Calculated properties

| formula | symmetry | functional | result |
|---|---|---|---|
| Li3Cr2TiO6 | P-1 | r2SCAN+U | Ti–O nearest-neighbor distance 1.99 Å; Cr–O nearest-neighbor distance 2.00 Å; Li–O nearest-neighbor distance 2.04 Å |
| Rb₃CuS₂ | R3̄c | r2SCAN+rVV10 | Cu–S nearest-neighbor distance 2.12 Å; Rb–S nearest-neighbor distance 3.32 Å |
| Sc₂NiAg | P4/mmm | r2SCAN | Sc–Ni nearest-neighbor distance 2.74 Å; Sc–Ag nearest-neighbor distance 2.97 Å |
| MoPd₂ | Immm | r2SCAN | shortest Pd–Pd distance 2.72 Å; shortest Mo–Mo distance 2.74 Å |
| BaYAgS3 | Cmcm | r2SCAN | Ag–S nearest-neighbor distance 2.50 Å; Y–S nearest-neighbor distance 2.79 Å; Ba–S nearest-neighbor distance 3.12 Å |
| NaCrSnS₄ | Pm | r2SCAN | Cr–S nearest-neighbor distance 2.43 Å; Sn–S nearest-neighbor distance 2.54 Å; Na–S nearest-neighbor distance 2.90 Å |
| C₈H₈N₆NiS₂ | P2₁/c | r2SCAN+rVV10 | N–H nearest-neighbor distance 1.02 Å; C–H nearest-neighbor distance 1.08 Å; C–N nearest-neighbor distance 1.17 Å; C–S nearest-neighbor distance 1.63 Å; Ni–N nearest-neighbor distance 2.01 Å |
| Na₂BeGe₂O₆ | Fdd2 | r2SCAN | Be–O nearest-neighbor distance 1.63 Å; Ge–O nearest-neighbor distance 1.72 Å; Na–O nearest-neighbor distance 2.25 Å |
| CrRh₅As | P4/mmm | r2SCAN | Rh–As nearest-neighbor distance 2.47 Å; Cr–Rh nearest-neighbor distance 2.66 Å; shortest Rh–Rh distance 2.66 Å |
| PdPS | Pca21 | r2SCAN | P–S nearest-neighbor distance 2.10 Å; Pd–P nearest-neighbor distance 2.40 Å |
| Sr₂Au₄In₅ | Immm | r2SCAN | Au–In nearest-neighbor distance 2.79 Å; Sr–Au nearest-neighbor distance 3.14 Å |
| Ba₂Pd₃PtSn₄ | P4̄m2 | r2SCAN | Pd–Sn nearest-neighbor distance 2.70 Å; Pt–Sn nearest-neighbor distance 2.70 Å; Ba–Pd nearest-neighbor distance 3.58 Å |
| Mg₂PdH₄ | C2/c | r2SCAN | Pd–H nearest-neighbor distance 1.67 Å; Mg–H nearest-neighbor distance 1.98 Å |
| Ba₂Sr₄As₃O₂ | I4/mmm | r2SCAN+rVV10 | Sr–O nearest-neighbor distance 2.50 Å; Ba–O nearest-neighbor distance 2.51 Å; Sr–As nearest-neighbor distance 3.20 Å |
| InMo₆Te₆ | C2/m | r2SCAN+rVV10 | shortest Mo–Mo distance 2.62 Å; Mo–Te nearest-neighbor distance 2.79 Å; In–Te nearest-neighbor distance 3.19 Å |
| caesium ruthenate | Pnma | r2SCAN | Ru–O nearest-neighbor distance 1.76 Å; Cs–O nearest-neighbor distance 3.02 Å |